Simulation summary

Compound; Symmetry; System; Theory; Remark; Result
monoclinic hafnium oxide; P2_1/c; V_O-Lu_Hf complex, charge 0, spin 1/2, on the O site with 3 Hf at a mean 2.08 Å, about C1 symmetry, nucleus: O with 3 Hf at 2.05 to 2.11 Å, 2.11 Å from the atom with the most spin; PBEsol on HSE06 geometries; the sign means little, as η is near 1; ¹⁷O quadrupole coupling constant 1.08 MHz
θ-Al2O3; C2/m; interstitial H next to interstitial H, charge +1, spin 1/2, about C1 symmetry, nucleus: O with 3 Al at 1.74 to 1.83 Å, 2.46 Å from the atom with the most spin; r2SCAN on HSE06 geometries; this charge is never the stable one; "¹⁷O quadrupole coupling constant 3.40 MHz; site spin magnetisation (Voronoi-cell integration) 0.042 electrons"
magnesium oxide; -; N_O-F_O complex, charge +1, spin 1/2, about C2 symmetry, nucleus: O with 6 Mg at 2.08 to 2.14 Å, 2.96 Å from the atom with the most spin, mean of 2 alike; r2SCAN on HSE06 geometries; -; "¹⁷O quadrupole coupling constant 0.38 MHz; site spin magnetisation (Voronoi-cell integration) 0.008 electrons"
HZO; Pc; Ag_Hf defect, polar orthorhombic phase, Hf and Zr in alternate (001) planes, charge +1, spin 1, about C1 symmetry, nucleus: O with 2 Hf at 2.09 to 2.13 Å, 1 O at 2.19 Å and 1 Zr at 2.20 Å, 6.3 Å from the atom with the most spin; r2SCAN on HSE06 geometries; a lower, rearranged state exists; "¹⁷O quadrupole coupling constant -4.61 MHz; site spin magnetisation (Voronoi-cell integration) 0.346 electrons"
monoclinic ZrO2; P21/c; Al on Zr's site next to Sc on Zr's site, charge -1, spin 1/2, about C1 symmetry, nucleus: O with 1 Al at 2.05 Å, 1 Zr at 2.31 Å and 1 Sc at 2.37 Å, with the most spin; r2SCAN on HSE06 geometries; this charge is never the stable one; "¹⁷O quadrupole coupling constant -13.9 MHz; site spin magnetisation (Voronoi-cell integration) 0.839 electrons"
zirconium silicate; I4_1/amd; V_O-V_O complex, charge -3, spin 1/2, about C1 symmetry, nucleus: O with 1 Si at 1.61 Å and 2 Zr at 2.18 to 2.42 Å, 3.73 Å from the atom with the most spin; r2SCAN on HSE06 geometries; the sign means little, as η is near 1; ¹⁷O quadrupole coupling constant -2.43 MHz
IGZO; P2/m; V_In-N_O complex, Ga and Zn ordered in rows, charge -1, spin 1/2, on the In site with 6 O at a mean 2.19 Å and the O site with 1 Ga and 3 In at a mean 2.15 Å, about C1 symmetry, nucleus: O with 2 Ga at 1.88 to 1.95 Å and 2 Zn at 2.00 to 2.25 Å, 2.72 Å from the atom with the most spin; r2SCAN on HSE06 geometries; this charge is never the stable one; "¹⁷O quadrupole coupling constant 4.39 MHz; site spin magnetisation (Voronoi-cell integration) 0.028 electrons"
cubic yttrium oxide; Ia-3; Ge_Y-F_O complex, charge -1, spin 1/2, on the Y site with 6 O at a mean 2.28 Å, about C1 symmetry, nucleus: O with 3 Y at 2.13 to 2.22 Å, 3.39 Å from the atom with the most spin; r2SCAN on HSE06 geometries; -; "¹⁷O quadrupole coupling constant 1.40 MHz; site spin magnetisation (Voronoi-cell integration) 0.024 electrons"